Mg substituting for Ni (4-fold site) in CuNi5Te8 (space group I-4m2) (1 in 10) was studied in r²SCAN, where its lattice constant a equals 7.663 Å, its lattice constant c equals 10.93 Å, its mean distance from the doped site to its 4 nearest neighbours equals 2.713 Å and its change in volume per atom equals 3.922 %.
Hf substituting for Mo in A15 Mo3Si (space group Pm-3n) (8.33% Hf) was studied in r²SCAN, where its lattice constant a equals 4.917 Å, its mean distance from the doped site to its 14 nearest neighbours equals 2.873 Å and its change in volume per atom equals 1.958 %.
orthorhombic Sr₂Au₅Al₅ (space group Pmmm) was studied in r²SCAN, where its lattice constant a equals 4.343 Å, its lattice constant b equals 5.561 Å and its lattice constant c equals 9.957 Å.
Within r²SCAN, Ni substituting for Fe in FePd3 (space group I4/mmm) (1 in 8) is found to have a lattice constant a of 3.874 Å, a lattice constant c of 7.646 Å, a mean distance from the doped site to its 12 nearest neighbours of 2.726 Å and a change in volume per atom of -0.346 %.
Within r²SCAN, Si replacing Ga in tetragonal Ti₂Ga (space group I4/mmm) (1 in 9) is found to have a lattice constant a of 3.205 Å, a lattice constant c of 9.383 Å, a mean distance from the doped site to its 8 nearest neighbours of 2.719 Å and a change in volume per atom of -0.680 %.
Within r²SCAN, Nb6InS8 (space group P3) is found to have a lattice constant a of 9.711 Å and a lattice constant c of 3.367 Å.
Within r²SCAN, Hf2CoNiGe4 (space group Pm) is found to have a lattice constant a of 5.622 Å, a lattice constant b of 3.840 Å, a lattice constant c of 6.290 Å, a density of 10.33 g/cm³, a mean distance to the nearest neighbour of 2.488 Å and a mean distance from Ge to its 3 nearest neighbours of 2.431 Å.
Within r²SCAN, CoCuIn2 (space group P4/mmm) is found to have a lattice constant a of 3.208 Å and a lattice constant c of 6.158 Å.
Ni replacing Fe (next to 2 Fe and 10 Mn) in orthorhombic Mn₁₃Fe₃ (space group Amm2) (1 in 6) was studied in r²SCAN (remark: doubtful), where its lattice constant a equals 7.522 Å, its lattice constant b equals 7.398 Å, its lattice constant c equals 7.718 Å, its mean distance from the doped site to its 12 nearest neighbours equals 2.656 Å and its change in volume per atom equals 2.393 %.
Within r²SCAN, Ga substituting for Pt in Sr2PtPd3 (space group R-3m) (1 in 4) is found to have a lattice constant a of 5.601 Å, a lattice constant c of 13.37 Å, a mean distance from the doped site to its 6 nearest neighbours of 2.662 Å and a change in volume per atom of 0.317 %.
An isolated sheet of indium(III) chloride (InCl₃) was studied in r²SCAN, where its lattice constant a equals 6.467 Å and its height between the outermost atoms equals 2.893 Å.
Mn substituting for Cu in Ta4CuGa (space group I422) (1 in 4) was studied in r²SCAN, where its lattice constant a equals 6.250 Å, its lattice constant c equals 5.017 Å, its mean distance from the doped site to its 10 nearest neighbours equals 2.610 Å and its change in volume per atom equals -0.022 %.
Within r²SCAN, tetragonal ZrNi₁₂ (space group I4/mmm) is found to have a lattice constant a of 8.016 Å and a lattice constant c of 4.633 Å.
Co3NiCu4 (space group Amm2) was studied in r²SCAN, where its lattice constant a equals 2.493 Å, its lattice constant b equals 7.069 Å and its lattice constant c equals 10.12 Å.
Within PBEsol, orthorhombic CrMn₂InN (space group Cmmm) is found to have a lattice constant a of 5.439 Å, a lattice constant b of 5.509 Å and a lattice constant c of 3.874 Å.
Within HSE06, orthorhombic In₄AlP₄Sb (space group Imm2) is found to have a lattice constant a of 4.199 Å, a lattice constant b of 4.200 Å, a lattice constant c of 29.67 Å, a density of 4.645 g/cm³, a mean distance to the nearest neighbour of 2.542 Å and a shortest distance between two atoms of 2.430 Å.